| compound | space group | system | functional | E_vac − E_F [eV] | experiment |
|---|---|---|---|---|---|
| (101) Al8Fe4Ho surface | I4/mmm | outermost layer Al, subsurface Fe2Al2 | DFT-r2SCAN | 4.3 | - |
| (0001) AlB2-type ScB2 surface | - | outermost layer Sc, subsurface 2 B | DFT-r2SCAN | 4.0 | ScB2 (P6/mmm): work function 2.9 eV (Richardson constant 4.6 A/cm2K2) |
| (001) Pt2Ca2Ge surface | C2/c | outermost layer Ge, subsurface Ca | DFT-r2SCAN | 3.6 | - |
| (100) Bi3Rh surface | Pnma | outermost layer Bi, subsurface RhBi | r2SCAN+rVV10 | 4.1 | - |
| (10-10) SnRhZr surface | P-62c | outermost layer Zr, subsurface Zr and 2 Rh | DFT-r2SCAN | 3.9 | - |
| (001) PdCoP surface | P4/nmm | outermost layer Pd, subsurface P | DFT-r2SCAN | 4.0 | - |
| (110) Th3P4-type La3Se4 surface | - | outermost layer La, subsurface Se | r2SCAN+rVV10 | 2.3 | - |
| (111) Rh2CaB2 surface | Fddd | outermost layer Ca, subsurface B | DFT-r2SCAN | 3.3 | - |
| (001) Au2AgPd surface | P4/mmm | outermost layer 2 Au, subsurface PdAg | DFT-r2SCAN | 5.1 | - |
| HoCu4Cd | F-43m | (100) surface, ending in half a plane of Cu over Cd | DFT-r2SCAN | 4.0 | - |
| (0001) hexagonal TiB2 surface | - | outermost layer Ti, subsurface 2 B | DFT-r2SCAN | 4.8 | TiB2 (P6/mmm): work function 3.95 eV (Richardson constant 35 A/cm2/K2, thermionic emission) |
| (112) IrLaAs surface | I4_1md | outermost layer Ir, subsurface La | DFT-r2SCAN | 3.5 | - |
| (100) In5RhDy surface | P4/mmm | outermost layer a half layer of In, subsurface DyRhIn2 | DFT-r2SCAN | 4.3 | - |
| Co6Ge2B | Amm2 | (010) surface, ending in Co over Ge | DFT-r2SCAN | 4.7 | - |
| GdPt4In | F-43m | (110) surface, ending in half a plane of Pt over GdPt2In | DFT-r2SCAN | 4.2 | - |
| (103) Sc3Ba4O10 surface | I4/mmm | outermost layer O, subsurface ScO and Ba | DFT-r2SCAN | 4.5 | - |
| (100) Al2GaCo3 surface | P4/mmm | outermost layer a half layer of GaAl2, subsurface 3 Co | DFT-r2SCAN | 4.1 | - |
| (001) Au2La5 surface | C2/c | outermost layer La, subsurface Au | DFT-r2SCAN | 3.0 | - |
| (110) PtRhMg2 surface | Fm-3m | outermost layer PtRhMg2, subsurface PtRhMg2 | DFT-r2SCAN | 4.2 | - |
| Ba2IrPtIn4 | Amm2 | (100) surface, ending in half a plane of In over In and BaIr | DFT-r2SCAN | 4.2 | - |
| (100) ZnPtSc2 surface | Fm-3m | outermost layer 2 Sc, subsurface PtZn | DFT-r2SCAN | 3.6 | - |
| (110) kappa-AlCo3C surface | - | outermost layer a half layer of Co, subsurface CoAlC | DFT-r2SCAN | 4.5 | - |
| (100) Au4La2GeSi3 surface | P-4m2 | outermost layer LaAu2Si2, subsurface LaAu2GeSi | DFT-r2SCAN | 4.1 | - |
| (110) L21 InAu2Th surface | - | outermost layer InAu2Th, subsurface InAu2Th | DFT-r2SCAN | 4.0 | - |